{"compound": "Co4W3NbGe4", "space_group": "Pm, #6", "method": "rMS-RPBEl", "remark": "doubtful: it includes the strain energy of another functional's geometry", "ΔE_f [eV per atom]": -0.16}
{"compound": "ordered CrW0.5Mo0.5N2", "space_group": "P3m1, #156", "method": "DFT-PBEsol", "ΔE_f [eV per atom]": -0.59}
{"compound": "Y2LuScS6", "space_group": "C2/m", "method": "DFT-r2SCAN", "ΔE_f [eV per atom]": -2.35}
{"compound": "ordered Hf3Co2Si1.5Ge1.5", "space_group": "Amm2, #38", "method": "DFT-r2SCAN", "ΔE_f [eV per atom]": -0.72}
{"compound": "Co5Cu2", "space_group": "R-3m", "method": "DFT (LDA)", "remark": "doubtful: it includes the strain energy of another functional's geometry", "ΔE_f [eV per atom]": 0.10}
{"compound": "InCa3O", "space_group": "Pm-3m, #221", "method": "DFT-PBEsol", "ΔE_f [eV per atom]": -1.47}
{"compound": "GaAl4P4As", "space_group": "Cm", "method": "LAK", "remark": "doubtful: it includes the strain energy of another functional's geometry", "ΔE_f [eV per atom]": -0.69}
{"compound": "Cd6TeSe5", "space_group": "P1, #1", "method": "DFT (LDA)", "remark": "doubtful: it includes the strain energy of another functional's geometry", "ΔE_f [eV per atom]": -0.41}
{"compound": "ordered Zn0.125Cd0.875S0.25Se0.5Te0.25", "space_group": "Imm2, #44", "method": "DFT-HSE06", "ΔE_f [eV per atom]": -0.68}
{"compound": "Ru2CoCu", "space_group": "P-6m2", "method": "DFT-r2SCAN", "ΔE_f [eV per atom]": 0.25}
{"compound": "ZrTl4Se4", "space_group": "C2/m, #12", "method": "vdW-DF", "remark": "doubtful: it includes the strain energy of another functional's geometry", "ΔE_f [eV per atom]": -0.78}
{"compound": "ordered In0.6Ga0.4P0.2Sb0.8", "space_group": "R3m, #160", "method": "MACE-MPA-0 (machine-learned potential)", "ΔE_f [eV per atom]": -0.10}
{"compound": "InYI6", "space_group": "C2, #5", "system": "two-dimensional crystal, 1 layer", "method": "rVV10", "ΔE_f [eV per atom]": -1.22}
{"compound": "HgCdPdK2Cl8", "space_group": "Cm, #8", "method": "MACE-MPA-0 (machine-learned potential)", "ΔE_f [eV per atom]": -1.23}
{"compound": "OsTlO3", "space_group": "R-3", "method": "DFT (LDA)", "remark": "doubtful: it includes the strain energy of another functional's geometry", "ΔE_f [eV per atom]": -1.16}
{"compound": "SnPbSeTe", "space_group": "Pmm2, #25", "method": "MS2", "ΔE_f [eV per atom]": -0.38}
{"compound": "RhZrMg", "space_group": "Pnma, #62", "method": "DFT (LDA)", "remark": "doubtful: it includes the strain energy of another functional's geometry", "ΔE_f [eV per atom]": -0.53}
{"compound": "ordered Cs0.4Na0.4Li0.2Br", "space_group": "C2/m, #12", "method": "WC", "remark": "doubtful: it includes the strain energy of another functional's geometry", "ΔE_f [eV per atom]": -1.96}
{"compound": "Ni5Pd4CoFe", "space_group": "Cm, #8", "method": "DFT-HSE06", "remark": "doubtful: the cells may be in different spin or electronic states, so their differences needn't come from the stated change", "ΔE_f [eV per atom]": -0.24}
{"compound": "LaLi2NaP2", "space_group": "P-3m1, #164", "method": "MS1", "remark": "doubtful: it includes the strain energy of another functional's geometry", "ΔE_f [eV per atom]": -1.02}
{"compound": "Ni2PtW", "space_group": "I-4m2, #119", "method": "DFT-HSE06", "remark": "doubtful: it includes the strain energy of another functional's geometry", "ΔE_f [eV per atom]": -0.12}
{"compound": "Ga2In2La3", "space_group": "C2/m, #12", "method": "DFT-PBEsol", "ΔE_f [eV per atom]": -0.57}
{"compound": "ZrMgO3", "space_group": "R3c, #161", "method": "SevenNet-0+D3(BJ) (machine-learned potential)", "ΔE_f [eV per atom]": -3.16}
{"compound": "TiMnSe4", "space_group": "C2/m", "method": "r2SCAN+rVV10", "ΔE_f [eV per atom]": -0.97}
{"compound": "Bi5Sb3S12", "space_group": "Pm, #6", "method": "PBEsol+D3(BJ)", "remark": "doubtful: it includes the strain energy of another functional's geometry", "ΔE_f [eV per atom]": -0.50}
{"compound": "GaAl2Zn3Au3Ti3", "space_group": "P-1, #2", "method": "PET-OMAD-S (machine-learned potential)", "ΔE_f [eV per atom]": -0.40}
{"compound": "RuRbCsCl4Br2", "space_group": "I-4m2, #119", "method": "DFT-PBEsol", "ΔE_f [eV per atom]": -1.26}
{"compound": "Ca2RhGeSn", "space_group": "C2/m, #12", "method": "DFT-HSE06", "remark": "doubtful: it includes the strain energy of another functional's geometry", "ΔE_f [eV per atom]": -0.78}
{"compound": "Ag2CuSc3Se6", "space_group": "P-31m, #162", "method": "DFT (LDA)", "remark": "doubtful: it includes the strain energy of another functional's geometry", "ΔE_f [eV per atom]": -1.05}
{"compound": "Pb6S5Te", "space_group": "C2/m, #12", "method": "MACE-MPA-0 (machine-learned potential)", "ΔE_f [eV per atom]": -0.50}
{"compound": "MoNbSe3Te", "space_group": "Pmn2_1, #31", "system": "two-dimensional crystal, 1 layer", "method": "HSE06+D3(BJ)", "remark": "doubtful: it includes the strain energy of another functional's geometry", "ΔE_f [eV per atom]": -0.52}
{"compound": "In5NiRh4", "space_group": "P4/mmm, #123", "method": "r2SCAN+rVV10", "ΔE_f [eV per atom]": -0.45}